[PBEsol] ZnHgMg2O4 [Pmmm], (100) biaxial strain, ε∥ = +1%: lattice constant a = 4.422 Å, unit-cell edge length b = 4.504 Å, length of lattice vector c = 4.522 Å